Calculated properties

Crystal & System & Theory & Remark & Isotropic ⁶⁹Ga hyperfine coupling a [MHz] & Axial ⁶⁹Ga hyperfine coupling b (A∥ = a + 2b) [MHz] \\
\hline
hexagonal GaN & substitutional P impurity at the N site next to H in an interstitial position, charge 0, spin 1/2, about Cs symmetry, nucleus: Ga with 3 N at 1.93 Å and 1 P at 2.22 Å, 2.51 Å from the atom with the most spin, mean of 2 alike & r²SCAN on HSE06 geometries & this charge is never the stable one; the isotropic part lacks core polarization; in a test radical the isotropic part was over 25% off the all-electron value & 112 & 7.53 \\